Computed values

## KBiHf2O6 [Amm2]
PBE results
first-shell Bi bond distance (max.): 2.455 Å

## Sn2CdSeTe2 [P3m1]
PBE results
lowest zone-center optical phonon frequency (negative if imaginary): 11.45 cm-1

## V4Co3Ni5Sn4 [P-43m]
PBE results
atomic volume: 14 Å^3/atom

## Co3Ni3Cd2C2 [P4mm], (110)-plane biaxial strain: +1.5%
PBEsol results
net magnetization: 0.1 Bohr magnetons per atom

## HfV3N4 [R-3m]
GFN1-xTB (tight binding) results
remark: doubtful: it relaxed to a cell whose proportions differ from the given one's by over 8%
polycrystalline shear modulus in the Voigt-Reuss-Hill approximation: 83.37 GPa
VRH-averaged elastic modulus E: 217.7 GPa
C11: 349.7 GPa
C12: 203.2 GPa
C13: 82.50 GPa
C33: 286.5 GPa

## Ti2ZrNbGe2Si6 [C222], (010)-plane biaxial strain: +1.6%
PBEsol results
atomic volume: 15 Å^3/atom

## SnHfO4 [Cmmm]
PBEsol results
bulk modulus B_0: 201 GPa

## Ba2Sb2O5 [P21/c], (001)-plane biaxial strain: +2%
PBE results
m_e*: 0.56 m_e

## AgCrSSe [R3m]
PET-OMat-S (machine-learned potential) results
remark: without LO-TO splitting
highest-frequency Γ mode without LO–TO splitting: 285 cm-1

## RhPtAl2 [P4/mmm]
PBEsol results
atomic volume: 14 Å^3/atom

## C3Si [P-4m2], +2% biaxial strain in (001), no Poisson relaxation
GW (G0W0 from PBE) results
calculated band gap: 2.4 eV

## Ge3Si7 [R3m]
GFN1-xTB (tight binding) results
C13: 45.24 GPa
C33: 152.9 GPa
C44: 37.90 GPa
Poisson's ratio (Voigt–Reuss–Hill average): 0.275
Vickers hardness predicted by an empirical model: 6.499 GPa
longitudinal wave speed c_L in a polycrystal: 6.748 km s⁻¹